Calculated properties

compound, symmetry, theory, remark, E_form [eV per atom]
hafnium germanate (HfGeO4), Cmmm, DFT (r2SCAN), -, -2.8
Pb7S4Se3, R-3m, LAK, doubtful: it includes the strain energy of another functional's geometry, -0.7
KLaZr2O6, Pmma, DFT (LDA), doubtful: it includes the strain energy of another functional's geometry, -3.6
SnSi4C5, P3m1, DFT (PBE), -, 0.1